Computed values

At the r2SCAN meta-GGA level, the (11-20) surface of Ta2AlC (R3m) (9.2 Å film) shows a WF of 3.7 eV.

At the HSE12s level, the (001) TiCoAl surface (Cmcm, orthorhombic) (d_slab = 8.0 Å) shows a WF of 4.2 eV.

According to DFT (PBEsol), the (100) CrFe₂Pd₈ surface (C2/m, monoclinic) (d_slab = 13.2 Å) (remark: not the ground state) has a WF of 4.5 eV.

At the r2SCAN meta-GGA level, a neutral missing hafnium atom (V_Hf) (8-fold site) in a sheet of Hf₃Se₂ (simulation box of 20 atoms) (remark: doubtful) shows a WF of 4.3 eV.

According to r²SCAN+rVV10, the (112̄0) RbPdF₆ surface (R3̄m, rhombohedral) (d_slab = 7.7 Å) has a WF of 9.1 eV.

At the HSE06 hybrid DFT level, the (001) surface of Pt3Cu4 (I4/mmm) (12.1 Å film) shows a WF of 5.7 eV.

At the r2SCAN meta-GGA level, the (010) Hf₂CoSn surface (P2₁/m, monoclinic) (d_slab = 5.4 Å) shows a WF of 4.1 eV.

According to r2SCAN meta-GGA, the (110) Rh₂AgSi surface (P4/mmm, tetragonal) (d_slab = 8.1 Å) has a WF of 4.8 eV.

According to HSE06 hybrid DFT, the (010) Ni₇Al₃ surface (C2/m, monoclinic) (d_slab = 5.4 Å) has a WF of 4.7 eV.

According to r2SCAN meta-GGA, the (112̄0) Au₃Ag₃In₂ surface (P3m1, trigonal) (d_slab = 5.9 Å) has a WF of 4.4 eV.

According to rev-vdW-DF2, the (100) MgPtIn surface (I4mm, tetragonal) (d_slab = 8.7 Å) has a WF of 4.1 eV.

According to HSE06 hybrid DFT, a (010) film of SrCaGa2 (about 8 Å thick (on the ordered crystal's own axes), with Ba for the outermost Ca) (remark: doubtful: this k-mesh is coarse for a metal) has a WF of 2.4 eV.

According to r²SCAN+rVV10, the (010) Ni₃Cu₇ surface (C2/m, monoclinic) (d_slab = 5.3 Å) has a WF of 4.9 eV.

According to HSE06 hybrid DFT, the (112̄0) SrPdSb surface (P6₃/mmc, hexagonal) (d_slab = 11.2 Å) has a WF of 4.1 eV.

At the DFT (PBEsol) level, a neutral palladium-on-nickel antisite defect (Pd_Ni) in a sheet of TaPdNiTe₃ (simulation box of 36 atoms) shows a WF of 4.6 eV.

At the BLYP level, the (001) surface of MgLa3Al (Cmcm) (10.9 Å film) shows a WF of 2.2 eV.